Crystal	Space group	Case	Theory	Remark	Distance from Mo to P (the 4 nearest P) [Å]	Stretching force constant between Mo and P (the 4 nearest P) [eV/Å²]
zincblende gallium phosphide	F-43m	substitutional Mo impurity at the Ga site, charge +1, 2 unpaired electrons	GGA-PBEsol	from a small supercell, whose images affect the defect strongly	2.34	9.9